Computed values

compound, space group, case, functional, remark, result
"SiH3(NEt2) adsorbed on fluorinated monoclinic HfO2(-111), with 18.3 F per nm²", -, "coverage 0.76 per nm², intact", r2SCAN+rVV10, "the surface is metastable, as it has a lower form; a bond of the surface opens", shortest H(adsorbate)-Hf(surface) bond length 2.11 Å; largest Δr(Si–H) upon adsorption 0.067 Å; largest Δr(Si–N) upon adsorption -0.031 Å
diamond cubic Si, Fd-3m, "Be on Si's site, net spin 1 μB at charge -1 and 0 μB at charge -2", HISS, "from an extrapolated curve; such barriers missed their lab check, and real ones can be far lower", "hole capture barrier E_b (classical, CCD, initial charge state q = -2) 0.43 eV"
bare Ru(0001) surface, -, "reaction C3H7ClSi* → C3H7* + ClSi* at a full inhibitor layer of trichloro(propyl)silane (bound by Si(nPr)Cl3 → SiC3H7Cl* + 2 Cl*; 1.3 per nm²), 1.57 nm² cell", RPBE//r2SCAN+rVV10, r2SCAN+rVV10 missed its lab check on layers' densities and losses; a higher saddle may lie on the way; an unconfirmed saddle, kinetic barrier 0.62 eV
acetone adsorbed on α-cristobalite SiO2(101) with 4.9 single silanols per nm², -, "coverage 0.61 per nm², intact", r2SCAN+rVV10, -, smallest H-acceptor separation among surface-donated O-H···O hydrogen bonds 1.77 Å; largest Δr(C–O) upon adsorption 0.019 Å; maximum change in C–C bond length upon adsorption -0.015 Å
an isolated pair of neutral Sr and Re atoms, -, "lowest electronic state found, relative to the separate atoms", scalar-relativistic MP2, "not checked against measurements; lacks spin-orbit coupling, which matters here", E_int at R = 1.1 Å 142.1 eV; E_int at R = 1.2 Å 90.03 eV; E_int at R = 1.3 Å 57.44 eV; E_int at R = 1.4 Å 36.36 eV; E_int at R = 1.5 Å 22.61 eV; E_int at R = 1.8 Å 5.278 eV
CaZrO3 perovskite, -, "(111) film at +2% biaxial strain, space group P21/c", r2SCAN+rVV10, not checked against measurements, ⟨Ca–X⟩ bond length 2.457 Å; minimum bond length around Ca 2.338 Å; effective number of nearest neighbors around Ca 6.3; greatest distance of any Ca atom from its ideal site 0.31 Å; ⟨Zr–X⟩ bond length 2.107 Å; minimum bond length around Zr 2.093 Å
pristine Cu(111), -, "O atom (bonded to H and C, and to Cu of the surface) of intact adsorbed ethylene glycol, coverage 1.14 per nm²", RPBE ΔSCF on r2SCAN+rVV10 geometries, not checked against measurements, "core-level O 1s binding-energy shift (relative to O bonded to H and C in gaseous glycol, 1.42 Å from its heavy neighbour, after adding the adsorbate-free surface's work function) -1.12 eV"
Ta, Im-3m, "in shear on (110) along [001], other stresses relaxed", r2SCAN meta-GGA, past the first instability in r2SCAN, shortest Ta–Ta bond length at peak stress among bonds present in the unstrained crystal 2.66 Å; max. Ta-Ta interatomic distance at max. stress (zero-strain neighbor list) 3.60 Å
BN, F-43m, "Sb on B's site, charge +2", HSE06 (partly with r2SCAN force constants) + T-matrix, "not checked against measurements; the defect's scattering is probably a little low; a weak resonance can come from the cell's size; from a small supercell, whose images affect the defect strongly", resonant frequency of phonon–defect scattering 5.7 THz
polar o-HfO2 with 6.25% of the cations replaced by Sc and 1.56% of the O sites left vacant as compensation, -, "(111) film at 0% biaxial strain, one quasi-random Hf30Sc2O63 cell, single domain, axis 1 the long one and 3 along the polarization as counted from fluorite", DFT-LDA, not checked against measurements, e33 -1.26 C/m²; e31 -1.06 C/m²; e32 -1.26 C/m²; e15 -0.12 C/m²; e24 0.70 C/m²
gas-phase reaction Al(CH3)3 + Si(NH2)(OSiH3)3 → Al(CH3)2(NH2) + Si(CH3)(OSiH3)3, -, second reactant: a molecular model of an amino group on oxide; surface modeled: silicon oxynitride, ωB97X-D3(BJ), -, S(products) − S(reactants) at 298 K and 1 bar -24.2 J/(mol K); ΣZPE(products) − ΣZPE(reactants) 5.3 kJ/mol
wurtzite Al0.75Sc0.25N with 6.25% Mg on the cation sublattice compensated by V_N on 2.08% of N sites, -, "stress-free, one quasi-random Al33Sc12Mg3N47 cell", DFT (PBEsol), not checked against measurements, a-axis lattice parameter 3.254 Å; c-axis lattice constant 4.980 Å
anosovite-type tantalum(V) nitride, -, "substitutional Br impurity at the N site, on the 8f site with 3 Ta neighbours at a mean 2.01 Å", DD-RSH-CAM, a further charge may be stable, "maximum stable charge state, q_max 2 e; minimum stable charge state 0.00 e"
amorphous In-Ga mixed oxide with a molar In-to-Ga ratio of 1:1, -, "O atom (neighbours Ga at 1.80 Å (which has 4 O), Ga at 2.08 Å (5 O), In at 2.14 Å (4 O); 3.62 Å from the defect) at an O vacancy holding one H (charge 0; as H on metal; the missing O was bonded to 2 In and 1 Ga; nearest metals Ga at 1.8 Å, In at 2.3 Å, In at 2.6 Å, In at 3.7 Å and In at 3.7 Å)", LAK on r2SCAN geometries, not checked against measurements; a learned potential made the glass; it may ionize in a larger cell; this form is never the stable one in HSE06, A_iso(¹⁷O) -97.0 MHz; smallest-magnitude principal value of the ¹⁷O hyperfine tensor -84.0 MHz; ¹⁷O hyperfine tensor eigenvalue of second-largest magnitude -84.0 MHz; largest-magnitude ¹⁷O A-tensor principal component -124 MHz
CH3CNC* on Rh(111), -, -, RPBE//rev-vdW-DF2, the same calculation in rev-vdW-DF2 missed its lab check, "formation energy relative to CH4(g), NH3(g) and H2(g) 4.99 eV"
F-for-O substitution in amorphous In-Ga oxide with 1 In to every 5 Ga, -, "at an O site originally bonded to Ga at 1.85 Å, Ga at 1.90 Å, Ga at 1.91 Å, Fermi level at the conduction band minimum, against ½F2 and ½O2", DD-PBE0, a learned potential made the glass; not checked against measurements; one site in one model, "defect formation energy, q = +1 1.21 eV; defect formation energy, q = -1 0.26 eV"
gaseous [InH3]2, -, name: indium trihydride dimer, ωB97M-V//ωB97X-D3(BJ), -, weight of H-centered 1s orbitals in the vertical-ionization hole orbital 69 %; weight of In-centered 5p orbitals in the vertical-ionization hole orbital 26 %; hole-orbital RMS radius (vertical ionisation) 2.6 Å
bare W(110) surface, -, "reaction Et2S2 → C2H5S* + C2H5S* (Et2S2 = diethyl disulfide), 1.13 nm² cell, gas at 10 Pa", transition-state theory on r2SCAN+rVV10, "this method missed its lab check on sticking probabilities; a lower, reacted state exists; an upper limit; no saddle was found", "log10 of the site-normalized net reaction rate in s⁻¹ at 150 °C, with competing channels neglected 4.4; log10 of the site-normalized net reaction rate in s⁻¹ at 250 °C, with competing channels neglected 4.3; log10 of the site-normalized net reaction rate in s⁻¹ at 350 °C, with competing channels neglected 4.3; log10 of the site-normalized net reaction rate in s⁻¹ at 450 °C, with competing channels neglected 4.2"
amorphous InGaZnO_x (In/Ga/Zn molar ratio 1/1/4), -, "Zn atom (neighbours O at 1.95, 1.96 and 1.97 Å; nearest metal Zn at 2.84 Å; 2.08 Å from the defect) with the most spin in its sphere at an O vacancy (charge +1; the missing O was bonded to 4 Zn; nearest metals Zn at 1.9 Å, Zn at 2.1 Å, Zn at 2.3 Å, Zn at 3.1 Å and In at 3.5 Å)", LAK on r2SCAN geometries, a learned potential made the glass; this form is never the stable one in HSE06, s-like net spin within the atom's PAW radius 0.055 electrons; p-electron spin moment of the atom within its PAW sphere 0.054 electrons; d-orbital spin population in the atom's PAW sphere -0.001 electrons
[HfCl(OH)3(H2O)2]⁰(aq), -, "distorted octahedral, singlet", B3LYP-D4/C-PCM with no outer waters, -, d(Hf–Cl) 2.552 Å; shortest hafnium–hydroxide bond length 1.995 Å; Hf–OH bond length (max) 2.008 Å; Hf–OH2 bond length 2.333 Å
substitutional F at the O site in a-InGaZnO with In:Ga:Zn = 5:1:3, -, "at an O site originally bonded to Zn at 1.99 Å, In at 2.08 Å, Zn at 2.12 Å, In at 2.19 Å, Fermi level at the conduction band minimum, against ½F2 and ½O2", r2SCAN meta-GGA, a learned potential made the glass; not checked against measurements; one site in one model; may include the glass's own relaxation, "defect formation energy, q = +1 -1.24 eV"
electron-impact dissociative attachment of HNC gas forming NH and C⁻, -, parent molecule: hydrogen isocyanide, B2GP-PLYP-D3(BJ)//ωB97X-D3(BJ), not checked against measurements, thermodynamic threshold energy at 0 K 7.78 eV
interstitial H near the interface of Si0.75Ge0.25 on Si(001) with the Si0.75Ge0.25 coherently strained, -, "6.8 Å into the Si from interface 1, bonded to 2 Si at charge +1, bonded to 1 Si at charge -1", HSE06 hybrid DFT, one site in one model, "total spin magnetic moment (q = +1) 0.00 Bohr magnetons; shortest interatomic distance from the H atom to a bonded neighbour, Si, charge state +1 1.585 Å; intrinsic atomic orbital charge, H atom, q = +1 -0.14 e"
a-InGaZnO4 at a low density of 4.75 g/cm³, -, "In atom (neighbours O at 2.11, 2.13, 2.16 and 2.31 Å; nearest metal Zn at 2.77 Å; 2.84 Å from the defect) with the most spin in its sphere at an O vacancy (charge +1; the missing O was bonded to 2 In, 1 Ga and 1 Zn; nearest metals Ga at 1.9 Å, Zn at 2.4 Å, In at 2.7 Å, In at 2.8 Å and Zn at 3.4 Å)", r2SCAN meta-GGA, a learned potential made the glass; this form is never the stable one in HSE06, s-like net spin within the atom's PAW radius 0.087 electrons; p-electron spin moment of the atom within its PAW sphere 0.066 electrons; d-orbital spin population in the atom's PAW sphere 0.014 electrons